formula; symmetry; system; theory; remark; result
In6GaAs7; R3; -; DFT (PBEsol); -; ΔEf -0.21 eV/atom
Zr2WRu3Si3; Amm2; -; PET-OMat-S (machine-learned potential); -; ΔEf -0.71 eV/atom
W2Mo2NbCrC6; Cm; -1.2% biaxial strain in the (001) plane; hybrid DFT (HSE06); -; "density of states within about 0.4 eV of the Fermi energy 0.237 states/eV per atom; strain energy Es 7.385 meV per atom; avg. in-plane stress (+ = tension) -9.975 GPa"
hieratite (K2SiF6); -; -; DFT (r2SCAN); doubtful; harmonic average of the effective mass of holes over crystal directions 5.383 m0
HfZr2Mg3; I4/mmm; -1% biaxial strain in the (110) plane; DFT (PBEsol); -; "density of states within about 0.4 eV of the Fermi energy 0.739 states/eV per atom; strain energy Es 0.433 meV per atom; avg. in-plane stress (+ = tension) -0.391 GPa"
BaSrGa6AlIn; Imm2; under biaxial strain of -1% in the (010) plane; DFT (r2SCAN); doubtful; "density of states within about 0.4 eV of the Fermi energy 0.296 states/eV per atom; strain energy Es 1.328 meV per atom"
Ba3YZn4; P4/mmm; -; SevenNet-0 (machine-learned potential); -; "elastic tensor component C44 11.23 GPa; Poisson's ratio (Voigt–Reuss–Hill average) 0.299; aggregate compressional wave velocity VP 2.814 km/s; transverse sound velocity vt of the polycrystalline aggregate 1.506 km/s; Debye temperature from elastic wave velocities 159.4 K"
LuRu2BP; Cmcm; -; DFT (r2SCAN); without LO-TO splitting; maximum zone-center phonon frequency (no LO-TO splitting) 881 cm⁻¹
ReMoP2; P63/mmc; -; PET-OMat-S (machine-learned potential); -; "VRH shear modulus G 116.7 GPa; VRH Young's modulus 299.3 GPa; elastic tensor component C11 304.7 GPa; elastic tensor component C12 165.9 GPa; elastic tensor component C13 174.0 GPa; elastic tensor component C33 472.2 GPa"
CoNi2Si2; I4/mmm; in the unit cell of WNi2Si2; DFT (r2SCAN); -; "mean NN distance 2.337 angstrom; avg. NN distance at the Co site (8 neighbors) 2.689 angstrom"
Bi3RuMn2O9; C2/m; -; BEEF-vdW; doubtful: it includes the strain energy of another functional's geometry; ΔEf -1.20 eV/atom
Sc2Ta2BC2; P1; in the unit cell of Sc2Mo2BC2; DFT (PBEsol); -; calculated electronic band gap 0.00 eV
FrRbK2Cl4; P2/m; -; DD-RSH-CAM; -; "calculated min. direct gap 8.275 eV; median optical transition energy E_med 14.32 eV"
Ga3Al2PSb4; R3m; -; DFT (r2SCAN); -; ΔEf -0.24 eV/atom
WCo3; Pm-3n; AFM, alternating (111) planes; DFT (PBEsol); -; magnetic moment per atom 0.00 μ_B/atom
AgBGeS4; I-4; -; WC; -; harmonic average of the effective mass of holes over crystal directions 1.823 m0